Computed values

Pt4NiAu (P4/mmm, no. 123), Vac_Pt^0 defect (next to 4 Ni and 8 Pt), 24-atom cell, from the pure elements by OFR2 (remark: doubtful: it includes the strain energy of another functional's geometry) => formation energy 1.49 eV